Task: estimate the r2SCAN+rVV10 result for Mn2Cd5Ga (Pbam).
Answer: average DOS within approximately ±0.4 eV of the Fermi level 0.444 states/eV per atom, spin polarisation near the Fermi level -32.90 % and largest on-site spin moment 4.075 Bohr magnetons

Q: What does r2SCAN+SOC give for Zn6Zr3HfSc2 (I4mm, #107) (biaxial ε∥ = +2%, (001) plane)?
A: The average DOS within approximately ±0.4 eV of the Fermi level is 0.655 states/eV per atom.

Q: What does TM give for NbWSe5 (P21/m)?
A: The average DOS within approximately ±0.4 eV of the Fermi level is 0.203 states/eV per atom.

Task: estimate the PBEsol result for MoTa2Ti (P4/mmm, #123).
Answer: average DOS within approximately ±0.4 eV of the Fermi level 1.288 states/eV per atom and ΔE relative to the Fm-3m configuration -8.641 meV per atom

Q: What does LDA give for Ag2SnGeSi2P6 (P1) (P1 order with 71% unlike pairs)?
A: The average DOS within approximately ±0.4 eV of the Fermi level is 0.141 states/eV per atom.

Q: What does r2SCAN give for Ti2O3 (Ia-3, #206) (in the Mn2O3 lattice)?
A: The average DOS within approximately ±0.4 eV of the Fermi level is 0.558 states/eV per atom, the spin polarisation near the Fermi level is 88.56 %, the G_VRH is 63.84 GPa, the E_Hill is 175.1 GPa, the C11 is 312.6 GPa and the C12 is 184.0 GPa.
In the lab, unstrained Ti2O3 (R-3c) shows a shear modulus of 94.5 GPa.

Task: estimate the PBEsol+SOC result for MoVSeTe3 (P3m1).
Answer: average DOS within approximately ±0.4 eV of the Fermi level 0.433 states/eV per atom, largest on-site spin moment 0.914 Bohr magnetons and maximum absolute site-resolved orbital moment m_orb 0.003 Bohr magnetons

Q: What does rMS-RPBEl give for CGe13Si2 (P3m1, #156) (biaxial ε∥ = +1%, (0001) plane)?
A: The average DOS within approximately ±0.4 eV of the Fermi level is 0.062 states/eV per atom.

Q: What does PBEsol give for V9MoW (Cm) (at 4.5 GPa)?
A: The average DOS within approximately ±0.4 eV of the Fermi level is 1.317 states/eV per atom.

Q: What does OFR2 give for URh2Si2 (I4/mmm)?
A: The average DOS within approximately ±0.4 eV of the Fermi level is 0.775 states/eV per atom and the largest on-site spin moment is 2.021 Bohr magnetons.
Measurements on it find an ordered moment of 2 μB (ThCr2Si2 type, for U).

Q: What does HSEsol give for Ni4Zr2HfGe2Si2 (Immm, #71)?
A: The average DOS within approximately ±0.4 eV of the Fermi level is 0.269 states/eV per atom.

Q: What does HSE06 give for SnHg2STe2 (C2/m)?
A: The average DOS within approximately ±0.4 eV of the Fermi level is 0.229 states/eV per atom.

Task: estimate the optPBE-vdW result for SnFeMn (Pnma, #62) (biaxial ε∥ = -3.6%, (001) plane).
Answer: average DOS within approximately ±0.4 eV of the Fermi level 0.837 states/eV per atom, spin polarisation near the Fermi level -32.36 % and largest on-site spin moment 2.561 Bohr magnetons

Task: estimate the optB88-vdW result for Ti2VTaSe8 (P-1, #2).
Answer: average DOS within approximately ±0.4 eV of the Fermi level 0.507 states/eV per atom, spin polarisation near the Fermi level 39.49 % and largest on-site spin moment 1.566 Bohr magnetons

Task: estimate the SCAN result for Ni2MgTe3 (P6322, #182) (biaxial ε∥ = +0.8%, (0001) plane).
Answer: average DOS within approximately ±0.4 eV of the Fermi level 0.578 states/eV per atom

Task: estimate the HSEsol result for ZnPt4Zr2Mg (R3m, #160) (R3m chemical order, 50% hetero-pairs).
Answer: average DOS within approximately ±0.4 eV of the Fermi level 0.425 states/eV per atom

Task: estimate the OFR2 result for Zr2HfCo2S8 (C2/m, #12).
Answer: average DOS within approximately ±0.4 eV of the Fermi level 0.422 states/eV per atom

Q: What does rev-vdW-DF2 give for Sn2VTiS8 (P2/m, #10) (biaxial ε∥ = +2%, (001) plane)?
A: The average DOS within approximately ±0.4 eV of the Fermi level is 0.399 states/eV per atom, the spin polarisation near the Fermi level is 33.32 %, the largest on-site spin moment is 0.675 Bohr magnetons, the energy relative to the unstrained structure is 3.825 meV per atom and the average in-plane stress (tensile positive) is 1.550 GPa.

Q: What does PBEsol give for SnInCuSe4 (Imma, #74)?
A: The average DOS within approximately ±0.4 eV of the Fermi level is 0.295 states/eV per atom.

Q: What does HSE06 give for Mo2TiS8 (C2/m, #12)?
A: The average DOS within approximately ±0.4 eV of the Fermi level is 0.315 states/eV per atom.

Q: What does PBEsol give for In5C3As (P63mc, #186)?
A: The average DOS within approximately ±0.4 eV of the Fermi level is 0.146 states/eV per atom.

Q: What does r2SCAN give for Ti2FeS4 (Fd-3m, #227)?
A: The average DOS within approximately ±0.4 eV of the Fermi level is 0.700 states/eV per atom, the spin polarisation near the Fermi level is 26.24 % and the largest on-site spin moment is 2.837 Bohr magnetons.

Task: estimate the LDA result for Ni3MnHf2 (R-3m, #166) (noncoplanar tetrahedral spin state).
Answer: average DOS within approximately ±0.4 eV of the Fermi level 1.101 states/eV per atom and largest on-site spin moment 1.467 Bohr magnetons

Q: What does rev-vdW-DF2 give for SnVW2S8 (P3m1, #156)?
A: The average DOS within approximately ±0.4 eV of the Fermi level is 0.420 states/eV per atom, the spin polarisation near the Fermi level is 17.55 % and the largest on-site spin moment is 0.921 Bohr magnetons.